Computed values

Within rev-vdW-DF2, CHC* on Ru/Si-terminated RuSi(110) (CsCl-type) (supercell area of 0.97 nm²) (remark: not checked against measurements; the surface itself rearranges; at best metastable in rev-vdW-DF2) is found to have a mean energy of formation per adsorbate from CH₄(g) and H₂(g) at 9.3 per nm² of 3.90 eV.